Simulation summary

- initially adsorbate-free Mo(100) slab with Cl added at an areal density of 7.6 nm⁻², recoil ejection of MoCl from the surface, kick along the outward normal to the group MoCl as a whole with ligands that it shared with its neighbours, which has 9 Mo-Mo, 1 Mo-Cl and 1 Cl-Mo bonds to the surface and whose Mo lies 2.03 Å below the highest atom, 0.79 nm² cell at 0 K: r2SCAN mean Mo-Mo bond length between it and the surface before the kick 2.96 Å, r(Mo–Cl) of the bond to the substrate prior to the kick 2.67 Å, r(Cl–Mo) of the bond to the substrate prior to the kick 2.46 Å, r(Mo–Cl) within the group, before the kick 2.46 Å, total Bader charge of the group before recoil -0.14 e, Bader partial charge on the recoil molybdenum atom before it is kicked 0.39 e